DFT results

Task: estimate the ωB97X-D3(BJ) result for the gas-phase reaction MoOCl4 + Si(OSiH3)3 → MoCl4 + Si(O)(OSiH3)3 (second reactant: a molecular model of an E′ centre, which is a threefold Si with an unpaired electron; surface modeled: silica).
Answer: Hirshfeld charge on the Mo in the first product 0.61 e, Si-O distance (new bond in the second product) 1.67 Å, Si-O Mayer bond order (new bond in the second product) 1.19 and Hirshfeld charge on the Si at the reaction site in the second product 0.61 e

Q: What does ωB97X-D3(BJ) give for the bimolecular gas-phase abstraction step CH3 + MoOF4 → CH3F + MoOF3?
A: The Hirshfeld charge on the Mo in the first product is 1.05 e, the C-F distance (new bond in the second product) is 1.39 Å, the C-F Mayer bond order (new bond in the second product) is 0.86 and the Hirshfeld charge on the C in the second product is -0.01 e.

Q: What does ωB97X-D3(BJ) give for the gas-phase abstraction MoOF4 + H → MoOF3 + HF?
A: The Hirshfeld charge on the Mo in the first product is 1.05 e, the H-F distance (new bond in the second product) is 0.93 Å and the H-F Mayer bond order (new bond in the second product) is 0.97.

Q: What does ωB97X-D3(BJ) give for the gas-phase abstraction MoBr4 + SiH3 → MoBr3 + SiH3Br?
A: The Hirshfeld charge on the Mo in the first product is 0.47 e, the Si-Br distance (new bond in the second product) is 2.21 Å, the Si-Br Mayer bond order (new bond in the second product) is 1.13 and the Hirshfeld charge on the Si in the second product is 0.31 e.